An O atom (bonded to 1 In, 1 Ga and 2 Zn; 2.84 Å from the defect) at an O vacancy (charge 0; the missing O was bonded to 1 In, 1 Ga and 2 Zn; nearest metals Zn at 1.6 Å, Zn at 1.7 Å, In at 2.2 Å, Ga at 2.4 Å and Zn at 2.8 Å) in amorphous In-Ga-Zn oxide (In:Ga:Zn = 1:3:6) was studied in r²SCAN (remark: not checked against measurements; a learned potential made the glass; with the core hole its sign may differ), where its initial-state O 1s binding-energy shift (relative to its element's mean in the defect-free film) equals -0.15 eV and its initial-state O 1s binding-energy shift (relative to the same atom without the defect) equals 0.00 eV.
Interstitial sodium atom at a 90° Shockley partial dislocation in C in Fd-3m (Burgers vector 1/6⟨112⟩, line along ⟨110⟩, glide plane (111), core structure: glide set, with the double-period reconstruction, one defect per 10.1 Å of line) was studied in HSE06 on r²SCAN geometries (remark: not checked against measurements), where its most stable charge state (at the core, Fermi level at mid-gap) equals 0.00 e, its most stable charge state (in the bulk, Fermi level at mid-gap) equals 1 e, its transition level above the bulk valence band (+1/0, at the core) equals 2.48 eV, its transition level above the bulk valence band (0/-1, at the core) equals 3.79 eV, its transition level above the bulk valence band (-1/-2, at the core) equals 4.33 eV and its transition level above the bulk valence band (+1/0, in the bulk) equals 3.85 eV.
aqueous [Rh(C2H4NO2)(H2O)4]²⁺ (octahedral, singlet, ligand bound by 1 amine N and 1 carboxyl O; ligand, in any protonation state: glycinate) was studied in ωB97M-V/SMD//B3LYP-D4 with no outer waters, where its Wiberg bond order from Rh to the ligand's carboxyl O equals 0.49, its Wiberg bond order from Rh to the ligand's amine N equals 0.53, its lowest Wiberg bond order from Rh to water equals 0.27 and its highest Wiberg bond order from Rh to water equals 0.35.
Within rev-vdW-DF2, MgCl<sub>2</sub> on ZrS<sub>2</sub> (antiparallel heterobilayer, AbC AcB stacking) (sites lettered from the bottom, anions in capitals, strained to a common lattice) (remark: not checked against measurements) is found to have an interlayer spacing between the facing atomic planes of 3.042 Å, an electrostatic potential step (vacuum above minus below) of 95.9 mV, an interlayer shear mode of rigid layers of 20.1 cm-1 and an interlayer breathing mode of rigid layers of 42.1 cm-1.
(CH<sub>3</sub>)<sub>3</sub>CNH<sub>2</sub>(a) → CH<sub>3</sub>C(CH<sub>2</sub>)(CH<sub>3</sub>)NH<sub>2</sub>(a) + H(a) on Ru(0001) precovered with 0.6 p-cymene/nm² (1.59 nm² cell, cymene: p-cymene) was studied in harmonic transition-state theory on RPBE//rev-vdW-DF2 (remark: any barrier to entering the layer is left out; may be too fast, as any rise to the separated fragments isn't counted), where its log10 of the reaction probability per collision from the gas (300 °C, if the layer doesn't block it) equals -11.1.
Within harmonic transition-state theory on optB88-vdW//rev-vdW-DF2, SiHF<sub>3</sub>* → SiF<sub>3</sub>* + H* on Ir(100) (remark: the same calculation in rev-vdW-DF2 missed its lab check on barriers; it probably has a faster way to split; no saddle was found on the path; a reactant or product has no intact minimum) is found to have a log10 of the backward rate constant in s⁻¹ (300 °C, per site at unit coverages) of -0.8.
An O atom (bonded to 3 In and 1 Ga; 3.65 Å from the defect) at an O vacancy (charge 0; the missing O was bonded to 3 In and 1 Ga; nearest metals In at 1.9 Å, In at 2.1 Å, In at 2.4 Å, Ga at 2.4 Å and Ga at 3.7 Å) in amorphous In-Ga-Zn-O (In:Ga:Zn = 3:2:1) was studied in LAK on r²SCAN geometries (remark: such values missed their lab check; a learned potential made the glass; it may ionize in a larger cell), where its quadrupole coupling C_Q of ¹⁷O equals 5.19 MHz.
the second transition state in the aqueous cleavage of the Ge-Ge bond of Ge(GeH3)(OH)2-GeH3 (a cluster model of germanium) by HF (1 further explicit water, etchant at 1 mol/L, direct path with no adduct; at this point: H transfer) was studied in B3LYP-D4/C-PCM, where its Ge-Ge distance (bond to the leaving group) equals 4.396 Å and its magnitude of the imaginary frequency equals 203 cm-1.
Cleavage through a sheet of La on Mo sites in the (100) plane of Mo in Im-3m (2.52 La per nm² or 1 per 4 primitive cells of the plane, neutral cell, cut between atomic planes 1.58 Å apart, with La on the relaxed surface after cleaving) was studied in r²SCAN (remark: r2SCAN probably overstates the clean faces' magnetism), where its work function (of the face with La) equals 2.96 eV.
Sn at the coincidence interface of Cu(111) with two sheets of 2H-MoS2 (substituting on the most open Cu site, one solute atom per 1.04 nm², matched at 19:12 surface cells, rotated by 6.6°, MoS2 strained by -0.2% and -0.2%) was studied in r²SCAN+rVV10 (remark: not checked against measurements; an idealized interface, with no sites tried inside the MoS2), where its segregation energy from a substitutional site in bulk Cu (negative if bound) equals 0.18 eV.
An ordered monolayer of the alcohol C8H18O (R-OH → RO* + H*, R = octyl, H* on a surface anion) on bare monoclinic ZrO2(-111) was studied in rev-vdW-DF2 (remark: not checked against measurements; a small difference, which magnifies errors; at one density or more, protons moved, so the layer isn't quite the equation's product), where its reaction energy per added molecule (on going from 2.25 to 4.51 per nm², negative if favourable) equals -1.6 eV.
tin replacing one silicon atom 2.8 Å beneath the C54-phase TiSi<sub>2</sub>(131) surface terminated by silicon and titanium (axes a < b < c) was studied in rev-vdW-DF2 (remark: this method missed its lab check on pure metals), where its substitution energy (Sn taken from solid α-Sn, Si returned to solid Si) equals 1.36 eV and its segregation energy (from the like site 4.6 Å deep, negative if this site is favored) equals 0.07 eV.
An N atom (in C7H11NTi; bonded to 2 C and Ti) of the adsorbed product of the step O-H* + O-Ti(C5H5)(NMe2)2* → (O)2Ti(C5H5)(NMe2)* + HNMe2 (earlier: TiCp(NMe2)3 binds at O-H and loses NMe2 as HNMe2) on hydroxylated anatase TiO<sub>2</sub>(001) slab with 4.7 terminally bound OH per nm² of surface (coverage 0.78 per nm²) was studied in HSE06 ΔSCF on r²SCAN+rVV10 geometries (remark: its lab check passed, but had no case like this; the real surface's full reconstruction is left out; the product may have lower forms), where its core-level N 1s binding energy (from the vacuum level of the adsorbate-free surface, calibrated to one measured line) equals 402.95 eV.
Within GGA-PBEsol, the band of the Si-O stretch of O bonded to Ru and Si (one mode per cell) at the reacting site before the step O-Ru(EtCp)* + N2H4 → O-Ru(NHNH2)* + EtCpH (earlier: Ru(EtCp)(dmpd) binds at O-H and loses dmpd as Hdmpd; dmpd = 2,4-dimethylpentadienyl) on OH-terminated α-cristobalite SiO<sub>2</sub>(101) with 4.9 single Si-OH groups per nm² (1.6 nm² cell) (remark: not checked against measurements; another conformer than in r2SCAN+rVV10; rough, from few k-points) is found to have an infrared intensity (per cell, summed over both in-plane directions) of 73 km/mol.
Within PW6B95-D3(BJ)//ωB97X-D3(BJ), the gas-phase protolysis Hf(OH)F3 + H2O → Hf(OH)2F2 + HF (remark: the same calculation in ωB97M-V missed its lab check on transition metals' reaction enthalpies) is found to have a reaction enthalpy at 298 K of 45.0 kJ/mol.
An ordered monolayer of the alcohol C10H5F17O (R-OH → RO* + H*, R = 1H,1H,2H,2H-perfluorodecyl, H* on a surface anion) on unmodified GaN (10-10) surface (2.43 molecules per nm², 2 per cell) was studied in rev-vdW-DF2 (remark: this kind of calculation missed its lab check; such tilts were far too large), where its mean tilt of the tails from the surface normal equals 53.5 degrees.
A chlorine atom occupying an oxygen lattice site paired with hydrogen at an interstitial site in cuprite (Cu<sub>2</sub>O) (charge -2, C1 symmetry, local vibrational mode: the 3rd highest of 3) was studied in RPBE at r²SCAN's lattice (remark: the structure may be metastable in r2SCAN), where its harmonic wavenumber equals 902 cm-1.
A carbon atom occupying a nitrogen lattice site paired with a silicon-on-nitrogen antisite in β-Si<sub>3</sub>N<sub>4</sub> in P6<sub>3</sub>/m (in its lowest form at each charge) was studied in HSE (remark: the pair may not be bound; its two charges lie on unlike sites or axes; not checked against measurements), where its transition level above the valence band top at a hydrostatic volume change of -1.5% (0/-2) equals 4.508 eV, its transition level above the valence band top at a hydrostatic volume change of +1.5% (0/-2) equals 4.575 eV, its transition level above the valence band top at -2% biaxial strain in the (001) plane (0/-2) equals 4.107 eV, its transition level above the valence band top at +2% biaxial strain in the (001) plane (0/-2) equals 4.973 eV, its transition level above the valence band top at -1% strain under uniaxial stress along [100] in the most favourable orientation (0/-2) equals 4.369 eV and its transition level above the valence band top at +1% strain under uniaxial stress along [100] in the most favourable orientation (0/-2) equals 4.527 eV.
Within HSE06 ΔSCF on r²SCAN+rVV10 geometries, an N atom (bonded to 2 C and Hf, and to Zn of the surface) of intact adsorbed HfCp(NMe2)3 on hydroxylated wurtzite ZnO(0001) (5.6 bridging OH/nm²) (coverage 0.92 per nm²) (remark: its lab check passed, but had no case like this; the slab has an unscreened polarization field; partly dissociated, with a bond stretched by over 18%; the slab's own field lowers the top's lines by roughly 0.2 eV against the substrate's; a bond of the surface opens) is found to have a core-level N 1s binding energy (from the vacuum level of the adsorbate-free surface, calibrated to one measured line) of 400.96 eV.
Within LAK on r²SCAN geometries, 4H-SiC (P63mc) with O on 1.56% of the Si sites (7.6×10²⁰ cm⁻³) (periodic array of neutral dopants, site beside 4 C (hexagonal), at the undoped r2SCAN lattice, site symmetry m, no spin-orbit coupling) (remark: not checked against measurements; another form is close in energy, and other methods may prefer it) is found to have a band velocity relative to the undoped band's (corrected for the array's band folding, conduction band, at the level that one electron per dopant would reach) of 0.97, a spectral weight kept by the unfolded band (conduction band, at the level that one electron per dopant would reach) of 83 %, a share of the band on O (conduction band, at the level that one electron per dopant would reach) of 1.6 % and a share of the band on the replaced atom before doping (conduction band, at the level that one electron per dopant would reach) of 1.2 %.
SiH2SiH2 adsorbed on Si-terminated Mo3Si(110) precovered with 5.9 O per nm² (1.35 nm² cell) was studied in RPBE//rev-vdW-DF2 (remark: the same calculation in rev-vdW-DF2 missed its lab check on clean surfaces; an adsorbate has partly split), where its formation energy (against SiH4(g) and H2(g)) equals -0.62 eV and its change in adsorption energy from the clean surface (positive if weaker) equals 0.46 eV.
Within HSE06//r²SCAN+rVV10, F-adsorbed Si(111) (θ = 15.6 F/nm², clean starting surface: 2×2 with adatoms and rest atoms) (1.53 nm² cell) (remark: a rebuilt layer, which a real surface needn't reach; r2SCAN+rVV10 missed its lab check on level shifts) is found to have a highest occupied level of the slab's upper half (relative to vacuum) of -7.22 eV and a lowest unoccupied level of the slab's upper half (relative to vacuum) of -5.24 eV.
Within PBEsol ΔSCF on r²SCAN+rVV10 geometries, an F atom (bonded to Si of the surface) of reacted NF3 (split into FN (on Ge and Si), F (on Si) and F (on Ge)) on bare Si0.5Ge0.5(100), with buckled dimers (p(2×2)) (coverage 0.82 per nm²) (remark: one random arrangement of the alloy; other products may be lower) is found to have a core-level F 1s binding energy (from the vacuum level of the adsorbate-free surface, calibrated to one measured line) of 690.26 eV.
orthorhombic Pmc2₁ MgZnO<sub>2</sub> with Ta at 1.3×10²¹ cm⁻³ on 6.25% of Mg sites (ordered alloy, periodic array of neutral dopants, at the undoped r2SCAN lattice, site symmetry 1, no spin-orbit coupling) was studied in LAK on r²SCAN geometries (remark: not checked against measurements; another form is close in energy, and other methods may prefer it), where its Fermi level above the conduction band edge (undoped host with as many electrons in rigid bands) equals 1.084 eV and its density of states at the Fermi level (undoped host with as many electrons in rigid bands) equals 2.3e+21 per eV per cm³.
Within ωB97M-V/C-PCM//B3LYP-D4, the scission of the Si-N bond of SiF<sub>3</sub>-N(SiH<sub>3</sub>)<sub>2</sub> (a Si3N4 model cluster) by HF<sub>2</sub>⁻ in aqueous solution (6 further explicit waters, etchant at 1 mol/L, associative path) (remark: this method missed its lab check; the change with temperature is unreliable; rough, as its top isn't a saddle; ωB97M-V's Si-N barriers are far below those from measured etch rates) is found to have a log10 of the Eyring rate per bond in s⁻¹ (80 °C, 1 mol/L of etchant) of 5.6.
the intermediate in the aqueous cleavage of the Si-H bond of Si(GeH3)3-H (a cluster model of SiGe) by F⁻ with NH4⁺ (3 further explicit waters, etchant at 1 mol/L, its parts already together, associative path; at this point: adduct) was studied in B3LYP-D4/C-PCM, where its Si-H distance (bond to the leaving group) equals 1.490 Å, its Si-F distance (new bond) equals 1.858 Å and its angle between the new bond and the bond to the leaving group equals 88 degrees.
A Zn atom (bonded to 4 O at 1.92 to 2.06 Å) in amorphous Ga-Zn oxide (Ga:Zn = 1:5) (defect-free, quenched sample 3) was studied in HSE06 on r²SCAN geometries (remark: such values missed their lab check; a learned potential made the glass), where its quadrupole coupling C_Q of ⁶⁷Zn equals -22.8 MHz.
The etch step *NH + HCl(g) → Cl (held as an anion, near the surface but with no covalent bond to it) + *NH-H (HCl splitting its H-Cl bond) on (10-10) surface of AlN with one NH<sub>2</sub> bonded to each outermost aluminum atom and one H to each outermost nitrogen atom (0.93 nm² cell) was studied in r²SCAN+rVV10, where its highest occupied level of the slab (before the step, relative to vacuum) equals -5.28 eV and its lowest unoccupied level of the slab (before the step, relative to vacuum) equals -1.14 eV.
A B atom (in B2H5; bonded to 4 H and B) of the adsorbed product of the step B2H6 → H* + B2H5* (B2H6 dissociates at its B-H bond) on adsorbate-free Al (111) facet (coverage 0.91 per nm²) was studied in PBEsol ΔSCF on r²SCAN+rVV10 geometries (remark: its lab check passed, but had no case like this; the product may have lower forms), where its core-level B 1s binding energy (from the Fermi level, calibrated to one measured line) equals 189.61 eV.
The V_Ta–Cl complex in Ta<sub>2</sub>C in P-3m1 was studied in PBEsol on rescaled r²SCAN geometries (remark: not checked against measurements; the lowest interstitial has a host atom off its site, which may take a high barrier to reach; in the undisturbed crystal it would dissolve less, bind to vacancies more strongly and perhaps move faster), where its log10 of the vacancies per host atom needed to trap half of the Cl (100 °C) equals -74.8, its log10 of the vacancies per host atom needed to trap half of the Cl (400 °C) equals -41.4 and its log10 of the vacancies per host atom needed to trap half of the Cl (800 °C) equals -25.8.
a single TiOF<sub>2</sub> sheet adopting the NbOI<sub>2</sub> crystal structure (in a form with no polar shift, on the polar form's lattice) was studied in r²SCAN+rVV10 (remark: not checked against measurements; the polar form is unstable), where its energy relative to the polar form equals 205.00 meV per 8-atom cell.
Within r²SCAN, the tetragonal polymorph of Hf<sub>0.5</sub>Zr<sub>0.5</sub>O<sub>2</sub> (P42/nmc) with 3.12% of its cation sites taken by Sr and 6.25% by Ta (stress-free, one quasi-random Zr15Hf14Ta2SrO64 cell) (remark: not checked against measurements; the tetragonal cell is distorted, and is tetragonal only on average) is found to have a mean optical permittivity of 4.93.